First-principles data

Calculations on a two-dimensional structure of GaSbSe2Te (+4.5% biaxial strain in its plane) with DFT-LDA (remark: doubtful) yield an electron affinity of 5.59 eV.
With PW91, we obtain for a two-dimensional structure of HfSe2 an electron affinity of 4.98 eV.
Calculations on a two-dimensional structure of Bi6SSe4Te4 with DFT-LDA (remark: doubtful) yield an electron affinity of 5.22 eV.
With GGA-PBE, we obtain for a two-dimensional structure of WMoSe4 (+4% biaxial strain in its plane) an electron affinity of 4.30 eV.
With HSE06@PBE, we obtain for a two-dimensional structure of As4Se3S3 (remark: doubtful) an electron affinity of 3.38 eV.
Calculations on a two-dimensional structure of PbSe with GGA-PBEsol yield an electron affinity of 3.27 eV.
Calculations on a sheet of Sb2Te3 (+3% biaxial strain in its plane) with GGA-PBEsol yield an electron affinity of 4.74 eV.
With GGA-PBEsol, we obtain for a sheet of GeSe (-1.5% biaxial strain in its plane) an electron affinity of 3.38 eV.
With HSE06@PBE, we obtain for a two-dimensional structure of ZrPtS4 (+2% uniaxial strain in its plane, at right angles to a shortest lattice vector, other dimensions held) an electron affinity of 4.94 eV.
With GGA-PBEsol, we obtain for a two-dimensional structure of WPBr (remark: doubtful) an electron affinity of 5.66 eV.
Calculations on a sheet of MoTe2 with DFT-LDA yield an electron affinity of 3.91 eV.
Calculations on a two-dimensional structure of AsSbSTe2 (-2% biaxial strain in its plane) with PBE+SOC yield an electron affinity of 4.04 eV.
Calculations on a two-dimensional structure of Ge2PtS3Se3 (+2% biaxial strain in its plane) with r²SCAN (remark: doubtful) yield an electron affinity of 5.09 eV.
Calculations on a two-dimensional structure of Bi2S3 (on the lattice of Bi2Se3) with PBEsol+D3(BJ) yield an electron affinity of 5.62 eV.
With revPBE, we obtain for a two-dimensional structure of SnSe (+4.5% biaxial strain in its plane) an electron affinity of 3.42 eV.
With PBE+D3(BJ), we obtain for a two-dimensional structure of GaAlTe2 (remark: doubtful) an electron affinity of 3.54 eV.
Calculations on a two-dimensional structure of HfZrSe6 (+1% biaxial strain in its plane) with LDA+SOC (remark: doubtful) yield an electron affinity of 5.20 eV.
Calculations on a two-dimensional structure of SnS with r²SCAN (remark: doubtful: it relaxed to a cell whose proportions differ from the given one's by over 8%) yield an electron affinity of 3.10 eV.
With DFT-LDA, we obtain for a two-dimensional structure of Ga4TeSeS2 (remark: doubtful) an electron affinity of 4.23 eV.
With optB86b-vdW, we obtain for a two-dimensional structure of InGaS2 (-0.5% biaxial strain in its plane) (remark: doubtful) an electron affinity of 4.69 eV.
With GGA-PBEsol, we obtain for a sheet of WMoS4 (+1.5% uniaxial strain in its plane, at right angles to a shortest lattice vector, other dimensions held) an electron affinity of 4.11 eV.
Calculations on a two-dimensional structure of GeSSe (+1.5% biaxial strain in its plane) with PW91 (remark: doubtful) yield an electron affinity of 6.07 eV.
With PBEsol+D3, we obtain for a two-dimensional structure of Al4TeSe2S (remark: doubtful) an electron affinity of 3.90 eV.
Calculations on a sheet of GeSb2S2Te2 (+0.8% biaxial strain in its plane) with r²SCAN (remark: doubtful) yield an electron affinity of 5.57 eV.
With HSE, we obtain for a two-dimensional structure of As3In2GaSe6Te3 (remark: doubtful) an electron affinity of 4.08 eV.
Calculations on a two-dimensional structure of CdPb5O6 with GGA-PBEsol yield an electron affinity of 2.28 eV.
With GGA-PBEsol, we obtain for a two-dimensional structure of Mo3S5Te (+2% biaxial strain in its plane) (remark: doubtful) an electron affinity of 3.91 eV.
Calculations on a two-dimensional structure of W3S4Se2 (+2.4% biaxial strain in its plane) with HSE06@PBE (remark: doubtful) yield an electron affinity of 3.60 eV.
With GGA-PBE, we obtain for a two-dimensional structure of CaSn3O4 (remark: doubtful) an electron affinity of 3.25 eV.
With WC, we obtain for a two-dimensional structure of Cu2WS4 (+2% biaxial strain in its plane) an electron affinity of 4.18 eV.
Calculations on a two-dimensional structure of HgBiSe2S with GGA-PBEsol yield an electron affinity of 4.53 eV.
Calculations on a two-dimensional structure of In3GaSe4 (+1.2% uniaxial strain in its plane, at right angles to a shortest lattice vector) with HSE06@PBE (remark: doubtful) yield an electron affinity of 4.35 eV.